DFT results

According to rVV10, V₂Mo₂Se₇Te (space group #8) has an a of 26.99 Å, a b-axis lattice constant of 3.395 Å and a cell length c of 5.880 Å.